* *CH3CH(CH3)OH → *CH3CH(CH3)O + *H on Rh(111) predosed with fluorine to 9.9 atoms nm⁻², periodic surface cell of 1.01 square nanometres: rev-vdW-DF2 r(O···H) of the scissile bond in the transition structure 1.60 Å, abs(ν_imag) at the TS, rigid slab 702 cm-1, net charge on the adsorbate at the saddle point (Bader partitioning) -0.01 e, zero-point energy correction to the forward activation energy -0.21 eV
* surface reaction H2O_ads → OH_ads + H_ads on Ru(0001) with 2.9 × 10¹⁴ cm⁻² of preadsorbed CH2CHCH2, periodic surface cell of 1.02 square nanometres: rev-vdW-DF2 r(O···H) of the scissile bond in the transition structure 1.42 Å, abs(ν_imag) at the TS, rigid slab 1145 cm-1, net charge on the adsorbate at the saddle point (Bader partitioning) -0.41 e, zero-point energy correction to the forward activation energy -0.20 eV
* H2O* dissociation to OH* and H* on the Mo(110) surface with 2.3 preadsorbed EtCp ligands per nm², periodic surface cell of 1.75 square nanometres: rev-vdW-DF2 r(O···H) of the scissile bond in the transition structure 1.19 Å, abs(ν_imag) at the TS, rigid slab 1124 cm-1, net charge on the adsorbate at the saddle point (Bader partitioning) -0.38 e, zero-point energy correction to the forward activation energy -0.17 eV
* CCOH* dissociation to CCO* + H* at the (100) surface of iridium: rev-vdW-DF2 r(O···H) of the scissile bond in the transition structure 1.37 Å, abs(ν_imag) at the TS, rigid slab 1603 cm-1, net charge on the adsorbate at the saddle point (Bader partitioning) -0.44 e, zero-point energy correction to the forward activation energy -0.22 eV